Computed values

Calculations on Nb2WRh3Al6 (Cmmm) with DFT-LDA (remark: doubtful: it includes the strain energy of another functional's geometry) yield an energy of mixing from NbRhAl2 and WRhAl2 in the P4/mmm structure of -4.205 meV/atom.